r2SCAN+rVV10//rev-vdW-DF2 run on the reaction Me-amd* + NH3* → HMe-amd* + NH2* on Rh(111), HMe-amd: N,N'-dimethylacetamidine, Me-amd: N,N'-dimethylacetamidinate (remark: the same calculation in rev-vdW-DF2 missed its lab check; the slab's lower magnetic state isn't used) finished: activation barrier from the separately adsorbed reactants = 0.70 eV
rev-vdW-DF2 run on reaction of surface-bound C6H6 with one oxygen adatom to yield an adsorbed CCHCHCHCHCH ring and adsorbed OH on the (10-11) face of ruthenium (remark: this method missed its lab check) finished: activation barrier from the separately adsorbed reactants = 1.51 eV
optB88-vdW//rev-vdW-DF2 run on the reaction Mo(PhEt)2* + O* → Mo(cyclo[C(CHCH3)CHCHCHCHCH])(PhEt)* + OH* on Mo(321), PhEt: ethylbenzene (remark: the same calculation in rev-vdW-DF2 missed its lab check; the barrier may be too low, as DFT didn't follow the whole path) finished: activation barrier from the separately adsorbed reactants = 1.40 eV
optB88-vdW//rev-vdW-DF2 run on the reaction cyclo[C(CHCH3)CHCHCHCH]* + O* → cyclo[C(CHCH2)CHCHCHCH]* + OH* on Ir(211) (remark: the same calculation in rev-vdW-DF2 missed its lab check) finished: activation barrier from the separately adsorbed reactants = 1.32 eV